Simulation summary

Within GGA-PBEsol, an As-on-Sn substitution in Y2ZnSn [P-1] (1/8 substitution) is found to have a N(E) within ~0.4 eV of E_F of 0.929 states/eV per atom.

LiH3N3C3O3Cl [R3m] was studied in r²SCAN, where its theoretical largest energy gap near the Fermi level equals 5.335 eV and its theoretical energy gap between occupied and unoccupied states equals 5.335 eV.

Within r²SCAN, the (110) HfRhPdSn surface [F-43m] (slab thickness = 6.9 Å) is found to have a N(E) within ~0.2 eV of E_F of 0.556 states/eV per atom.

Within HSE, a neutral Ru-on-Co antisite (next to 4 Co, 4 Ru and 4 Ta) in Ta2Ru3Co3 [P4mm] (32-atom cell) is found to have a N(E) within ~0.4 eV of E_F of 0.651 states/eV per atom.